When a (110)-oriented surface of zinc-blende BP (d<sub>slab</sub> = 9.6 Å) is calculated with HSE06, the valence band maximum below the vacuum level is 6.12 eV.

We ran PBEsol on the (101) surface of V3Mn2Fe (P4/mmm) (10.8 Å film) and found that its work function is 3.94 eV.